According to r2SCAN+rVV10, a 2-atom Ir cluster on hydroxylated monoclinic HfO2(-111), with 2.3 terminal OH and 2.3 bridging OH per nm² (lowest form found, including any reaction with the surface) (remark: it reacts with the surface, and a lower structure may well be missing) has a minimum Ir–Ir distance within the cluster of 2.54 angstrom, a shortest distance to a surface O atom of 1.92 angstrom, a Q$_{Bader}$ of the cluster of -0.04 e, a total Hirshfeld spin moment of the cluster of 0.0 μ_B and an adhesion energy relative to the free cluster frozen in its supported geometry (positive = bound) of 4.85 eV. At the r²SCAN level, an O atom (bonded to 1 Ga and 3 Zn at 1.90 to 2.04 Å) in amorphous In-Ga-Zn-O (In:Ga:Zn = 1:3:6) (pristine, quenched model 3) (remark: such values missed their lab check; a learned potential made the glass) shows a ¹⁷O C_Q of -2.24 MHz and an electric field gradient asymmetry parameter of 0.70. At the RPBE//PBE0-D3(BJ) level, the gas-phase reaction CH3I → CH3 + I shows a molar reaction enthalpy at 298 K of 213.7 kJ mol⁻¹. According to r²SCAN, interstitial Cl in non-crystalline Ga-Zn oxide of metal ratio Ga:Zn = 1:5 (charge -1, as a chloride ion, with Cl bonded to Zn at 2.33 Å, Zn at 2.59 Å) (remark: a learned potential made the glass) has a harmonic frequency of the defect's highest localized mode with the host clamped of 255 cm⁻¹ and a Bader charge of that Cl of -0.68 e. According to r2SCAN+rVV10, a free-standing (01$\bar{1}$2)-cut membrane of corundum-structured Al$_2$O$_3$ (R$\bar{3}$c) comprising 8 cationic layers (indices for (a, b, c) = (4.8, 4.8, 13.0) Å, 1 NH$_3$(ads) per 24 Å² on each side) (remark: not checked against measurements; sensitive to the arrangement of H) has a magnitude of the vacuum potential step across the slab of 0.01 eV and a change in ionization potential relative to the bare film (from the bulk VBM, averaged over both surfaces) of -2.55 eV. According to ωB97M-V/C-PCM//B3LYP-D4, the aqueous cleavage of the Si-O bond of Si(OH)-O at a corner of the prism Si6O9, on the edge between its two triangles, whose other corners bear H (a cluster model of SiO2) by HF with H3O⁺ (3 further explicit waters, etchant at 1 mol/L, its parts already together, associative path) (remark: this method missed its lab check) has a complexation free energy at 25 °C (reactant complex minus separated reactants) of 39.3 kJ mol⁻¹, a ΔG$_{TS1}$ referenced to the separate reactants (Si–F bond making and H transfer, T = 25 °C) of 71.6 kJ mol⁻¹, a Gibbs energy of the addition intermediate at 25 °C measured from the isolated reactants of 64.9 kJ mol⁻¹, a Gibbs energy of the Si–O cleavage/H-transfer transition state TS2 at 25 °C relative to the reactants at infinite separation of 75.4 kJ mol⁻¹ and a G$_{rel}$ of the product complex (25 °C, reference: infinitely separated reactants) of 25.0 kJ mol⁻¹. According to PBEsol on r2SCAN+rVV10 geometries, the Re/o-Hf$_{0.5}$Zr$_{0.5}$O$_2$/Re stack in short circuit ((001)-oriented Pca2_1 film, (0001)-oriented metal) (cation-ordered monodomain film of 8 cation layers, hcp Re electrodes strained to the film lattice, sharp interfaces, P relative to cubic fluorite) (remark: not checked against measurements; the electrode is strained by up to 5.5%) has an out-of-plane electric field in the film (negative when opposite to the polarization) of 3.1 MV/cm. At the rev-vdW-DF2 level, adsorbed MoOI$_3$ on silicon-terminated MoSi$_2$(10$\bar{1}$1) (hexagonal polymorph) (remark: the surface itself rearranges) shows a shortest interfacial Mo–Si bond, adsorbate Mo to surface Si of 2.55 angstrom, a shortest Mo_ads–Mo_surf distance of 2.57 angstrom, a shortest interfacial I–Si bond, adsorbate I to surface Si of 2.55 angstrom, a shortest interfacial O–Si bond, adsorbate O to surface Si of 1.73 angstrom, a shortest interfacial O–Mo bond, adsorbate O to surface Mo of 2.14 angstrom and a longest intra-adsorbate Mo-I bond length of 3.04 angstrom. At the r2SCAN+rVV10 level, the reaction [C6H17NSi2]H* + Ru(EtCp)2 → [C6H17NSi2]Ru(EtCp)* + EtCpH (Ru(EtCp)2 = bis(ethylcyclopentadienyl)ruthenium) at a full inhibitor layer of hexamethyldisilazane (bound by SiMe3(NHSiMe3) → Si2C6H18N* + ½ H2; 1.9 per nm²) on pristine Ru(0001) (1.57 nm² supercell) shows a H–C distance between the reacting atoms in the transition state of 1.33 angstrom, a Ru–N distance between the reacting atoms in the transition state of 2.18 angstrom, a N–H distance between the reacting atoms in the transition state of 1.43 angstrom, a shortest of 5 reacting Ru–C distances in the TS geometry of 2.15 angstrom and a longest of the 5 reacting Ru–C distances at the transition state of 3.08 angstrom. At the rev-vdW-DF2 on r2SCAN+rVV10 geometries level, one N2 molecule in borophosphosilicate glass with three B and two P to 14 Si (modelled as Si28B6P4O75) (at one cell's bottleneck, in a ring of 7 Si, 1 B, 3 P and 11 O atoms, centred 2.39 Å from the nearest atom of the undisturbed glass, closest contact N to O 2.58 Å) (remark: not checked against measurements; the glass is a bond-switching model) shows an activation energy of permeability (peak of the lowest-barrier path across the glass, gas-phase reference) of 0.59 eV and a percolation barrier for diffusion through the glass, measured from the deepest site of 0.81 eV. At the r2SCAN+rVV10 on rescaled PBEsol geometries level, cleavage along a (0001) plane doped with Sn at Co sites in cobalt (P6$_3$/mmc) (Sn coverage 4.78 atoms nm⁻² or 1 per 4 primitive 1×1 cells, no net cell charge, cleavage through a 1.98 Å interlayer gap) (remark: not checked against measurements) shows a Griffith work of fracture after relaxation (both fracture surfaces together) of 3.28 J m-2. At the r2SCAN+rVV10 level, the reaction Si-CH3 + HF → Si-F + CH4 of one molecule with one Si-CH3 bond in organosilicate glass (SiCOH) with one methyl group to three Si (modelled as Si30C10O55H30) (at one 1.83 Å bond picked for a low product, with the attacked Si bonded to 3 O and 1 C, and the leaving C to 3 H and 1 Si at angles of 110°, 111° and 112° to the bond, with the molecule beside it, before it reacts) (remark: the glass is a bond-switching model) shows an internuclear distance r between the attacked silicon and the leaving carbon of 1.84 angstrom, a distance of the molecule's fluorine atom from the attacked silicon atom of 2.78 angstrom, a distance between the attacking molecule's fluorine and the transferring hydrogen of 0.96 angstrom and a r(leaving C···transferred H) of 3.66 angstrom. According to r2SCAN-D4/SMD//B3LYP-D4 with no outer waters, the aqueous conversion of [Au(HSO4)(OH)(H2O)2]⁺ (square planar, singlet, ligand bound by 1 sulfuryl O, protonated at sulfuryl O) to [Au(SO4)(H2O)2]⁺ (square planar, singlet, ligand bound by 2 sulfuryl O) (balanced by liquid water; ligand, in any protonation state: sulfate) (remark: not checked against measurements) has a standard Gibbs energy change (ΔG°, 25 °C) of 11.1 kJ mol⁻¹. According to r2SCAN+rVV10 on r2SCAN geometries, a single Cu interstitial in borosilicate glass containing four B per 15 Si atoms (total cell charge 0, mean over cells of the lowest-energy site) (remark: not checked against measurements; the glass is a bond-switching model) has a formation energy in the Cu-rich limit (bulk Cu reference) of 3.50 eV and a solution energy relative to an isolated Cu atom of -0.63 eV. At the r²SCAN level, a Ga atom (bonded to 4 O; 3.32 Å from the defect) at an O vacancy (charge 0; the missing O was bonded to 3 In and 1 Zn; nearest metals In at 1.8 Å, In at 2.0 Å, Zn at 2.1 Å, In at 2.6 Å and Ga at 3.3 Å) in amorphous In-Ga-Zn-O (In:Ga:Zn = 2:1:1) (remark: not checked against measurements; a learned potential made the glass; with the core hole its sign may differ) shows an initial-state Ga 1s binding energy relative to the average for gallium in the defect-free film of 0.29 eV and an initial-state ΔBE(Ga 1s) vs. the same atom without the defect of -0.06 eV. At the harmonic transition-state theory on rev-vdW-DF2 level, the reaction CH3NH* → CH3* + NH* on W(110) (remark: this method missed its lab check on barriers) shows a log10 of the forward rate constant in s⁻¹ at 200 °C of 0.8, a log10 of the forward rate constant in s⁻¹ at 300 °C of 3.0, a log10 of the forward rate constant in s⁻¹ at 400 °C of 4.6 and a log10 of the reverse rate constant in s⁻¹ at 300 °C, per site at unit coverages of -10.3. According to HSE06 on r2SCAN geometries, a Ga atom (neighbours O at 1.89, 1.93, 1.96, 1.96 and 2.00 Å; nearest metal Ga at 2.89 Å; 5.22 Å from the defect) at an O vacancy holding two H (charge +1; as one H on metal and a hydroxyl; the missing O was bonded to 3 Ga; nearest metals Ga at 2.0 Å, Ga at 2.2 Å, Ga at 2.6 Å, Ga at 2.7 Å and Ga at 2.9 Å) in non-crystalline Ga$_2$O$_3$ (remark: not checked against measurements; a learned potential made the glass; this method's Ga and In couplings were 30 to 70% too small in two measured radicals; the isotropic part lacks core polarization; this form is never the stable one in HSE06) has an isotropic hyperfine parameter for ⁶⁹Ga of 74.9 MHz, a principal hyperfine parameter A$_{ii}$(⁶⁹Ga), smallest by absolute value of 71.3 MHz, a principal ⁶⁹Ga HFCC (middle in magnitude) of 71.4 MHz and a principal ⁶⁹Ga HFCC (largest in magnitude) of 81.9 MHz. At the r2SCAN+rVV10 level, Cu3 cluster adsorbed on clean TiN(100) (lowest-energy structure lying parallel to the surface) shows a minimum Cu–Cu distance within the cluster of 2.35 angstrom, a shortest distance to a surface N atom of 1.99 angstrom, a Q$_{Bader}$ of the cluster of -0.33 e, a total Hirshfeld spin moment of the cluster of 0.0 μ_B and an adhesion energy relative to the free cluster frozen in its supported geometry (positive = bound) of 4.56 eV. At the r2SCAN-D4//ωB97X-D3(BJ) level, dissociative ionization of gaseous CF$_2$ into CF + F⁺ + 2 e⁻ by electron impact shows an E$_{th}$ (thermochemical, 0 K) of 22.81 eV. At the r²SCAN level, an O atom (bonded to 3 In; 3.16 Å from the defect) at an O vacancy (charge +2; the missing O was bonded to 1 In, 1 Ga and 2 Zn; nearest metals In at 2.3 Å, Zn at 2.4 Å, Zn at 2.5 Å, Ga at 3.1 Å and Zn at 3.2 Å) in amorphous In-Ga-Zn-O (In:Ga:Zn = 4:1:1) (remark: such values missed their lab check; a learned potential made the glass; includes a lasting rearrangement of the glass) shows a ¹⁷O C_Q of 5.73 MHz and an electric field gradient asymmetry parameter of 0.16. At the a mean-field microkinetic model on RPBE//rev-vdW-DF2 (worse than guessing on published processes) level, thermal ALD of molybdenum films on Mo(110) from Mo(C$_6$H$_6$)(CO)$_3$, with N$_2$H$_4$ as the second reactant (doses: 10 Pa for 2 s then 100 Pa for 10 s, with 5 s purges) (remark: this model missed its lab check; the model has no sink for the precursor's carbon, so any that stays limits growth; saturation is unsure, as dense layers rebuild the surface; self-limited growth, with solid Mo2C favoured; growth that counts as self-limited may still rise with the dose) shows a net Mo loading per cycle at T = 200 °C of 19 atoms/nm². At the HSE level, V_O defect in the interface region of a-Al$_2$O$_3$ on a-InGaZnO$_4$ (6.6 Å from interface 2 in a-InGaZnO$_4$, coordinated by 2 Ga, 1 In and 1 Zn) (remark: one site in one model; shallow levels aren't counted; includes a wider rearrangement of the stack; a lower structure may be missing) shows a lowest-formation-energy charge state with the Fermi level at the valence band edge of amorphous InGaZnO$_4$ of 2 e and a q at E$_F$ = E$_{CBM}$ of amorphous InGaZnO$_4$ of 0.00 e. According to RPBE ΔSCF on r2SCAN+rVV10 geometries, a C atom (bonded to H, 2 C and Co; one of 5 alike) of intact adsorbed CoCp2 on bare Ir(111) (coverage 0.98 per nm²) (remark: its lab check passed, but had no case like this; partly dissociated, with a bond stretched by over 18%) has a C 1s binding energy (referenced to the Fermi level, calibrated to one measured line) of 284.05 eV. At the r2SCAN+rVV10 level, MeCpH adsorbed on α-cristobalite SiO2(101) with 4.9 single silanols per nm² (associative (non-dissociative) adsorption at 0.61 nm⁻²) shows a shortest nonbonded C···H distance between adsorbate C and surface H of 2.11 angstrom. At the rev-vdW-DF2//r2SCAN+rVV10 level, the etch step (*Si)(*SiH)2Si(OH) + H2O(g) + H2O(g) → (*Si)(*SiH)Si(OH)2 + *SiH2 + H2O(g) (H2O breaking the Si-Si chain bond, with a second H2O as the proton's relay) on H-covered Si(110) with one adatom bound to each topmost Si (1.25 nm² surface cell) (remark: r2SCAN+rVV10 missed its lab check on barriers; a lower path may exist) shows a barrier height ΔE‡ above the adsorbed pre-reaction complex of 2.26 eV, an energy of the transition state with respect to the infinitely separated reactants of 1.46 eV and a reverse activation barrier with respect to the adsorbed final state of 1.45 eV. At the r²SCAN level, hydrogen replacing nitrogen in YAl$_3$N$_4$ (Cm) (chemically ordered alloy, host site 2a with 2 Al/2 Y coordination, d$_{avg}$ = 1.99 Å) shows a shortest H–Al bond length, q = +2 of 1.81 angstrom, a displacement of H from the lattice site in charge state +2 of 0.25 angstrom, a shortest H–Al bond length, q = +1 of 1.71 angstrom, a displacement of H from the lattice site in charge state +1 of 0.49 angstrom, a shortest H–Al bond length, q = 0 of 1.69 angstrom and a displacement of H from the lattice site in charge state 0 of 1.44 angstrom. According to ωB97X-D3(BJ), gaseous ZrF4⁺ (doublet, cation of: zirconium tetrafluoride) has a shortest center-to-ligand Zr-F distance of 1.842 angstrom, a longest Zr–F distance from the central atom to a ligand of 2.021 angstrom, a minimum F-Zr-F angle of 59 degrees and a largest F–Zr–F bond angle of 118 degrees. At the LDA level, polar orthorhombic (Pca21) HfO2 with La on 12.5% of the cation sites and Mo on 6.25% of the cation sites (stress-free, one quasi-random Hf26La4Mo2O64 cell, uniform polarization reversal with the polar and spacer layers swapping roles) (remark: not checked against measurements) shows a switching barrier E$_b$ of 26.0 meV per formula unit, a reaction energy of polarization switching, E$_{final}$ − E$_{initial}$, without dopant rearrangement of 15.9 meV per formula unit and a spontaneous polarization P$_s$ (half the switched charge along c) of 46.8 μC/cm2. At the one-shot HSE06 on r2SCAN+rVV10 orbitals and geometries level, an m-ZrO$_2$ (110) slab in vacuum (P21/c, 8 cation layers) (ε$_∥$ = +1.5% (biaxial), no surface passivation) (remark: not checked against measurements; the k-mesh can miss a band edge) shows an IP (average of both sides) of 6.86 eV, an electron affinity averaged over both surfaces of 1.52 eV and a theoretical band gap E$_g$ (counting any surface states) of 5.3 eV. According to dielectric-dependent range-separated hybrid r2SCAN, Sn substitutional at the Hf site of freestanding single-layer 1T-HfS$_2$ has a stable charge state at midgap Fermi level of 0.00 e, a most positive thermodynamically stable charge of 0.00 e and a smallest stable q (signed) of -2 e. According to ωB97M-V/SMD//B3LYP-D4, the first transition state in the aqueous cleavage of the Sc-O bond of Sc(OH)2(H2O)-OSc(OH)2(H2O) (a cluster model of Sc2O3) by F⁻ (3 further explicit waters, etchant at 1 mol/L, a path on which the metal first binds the new group; at this point: Sc-F forms) has a Sc–O(leaving group) Wiberg bond index of 0.46, an intrinsic atomic orbital partial charge on the central scandium atom of 1.38 e, an IAO charge q(O) of the leaving atom of -0.84 e and a Wiberg bond order (WBO) of the forming scandium–fluorine bond of 0.08. According to vdW-DF2, CH3 adsorbed on bare cubic TaN(100), distorted (coverage 0.65 per nm², intact) (remark: the same calculation in r2SCAN+rVV10 missed its lab check; the thin slab distorts; the surface is metastable, as it has a lower form) has an adsorbate binding energy E$_b$ (more negative = stronger binding) of -2.36 eV.